crystal & space group & system & method & result \\
\hline
FePt3Ni8 & P2/m & neutral Ni vacancy (site 1 of 5), 24-atom cell & PBEsol & mean density of states in a window of roughly ±0.4 eV centred on E$_{F}$ 1.367 states/eV per atom; spin polarization around the Fermi energy -44.00 %; M$_{tot}$ per cell 17.45 Bohr magnetons; highest spin moment of any atom 2.965 Bohr magnetons \\
Ti2VSe6 & C2/m & - & rVV10 & mean density of states in a window of roughly ±0.4 eV centred on E$_{F}$ 0.497 states/eV per atom; spin polarization around the Fermi energy 43.05 %; G$_{Hill}$ 14.47 GPa; E$_{Hill}$ 38.31 GPa; highest spin moment of any atom 1.106 Bohr magnetons; ν$_{VRH}$ 0.323 \\
cubic ScAgCuAl & F$\bar{4}$3m, cubic & - & vdW-DF-cx & mean density of states in a window of roughly ±0.4 eV centred on E$_{F}$ 0.408 states/eV per atom \\
YFe4As2 & P42/mnm & - & PBEsol & mean density of states in a window of roughly ±0.4 eV centred on E$_{F}$ 1.059 states/eV per atom; spin polarization around the Fermi energy -11.36 %; highest spin moment of any atom 0.667 Bohr magnetons \\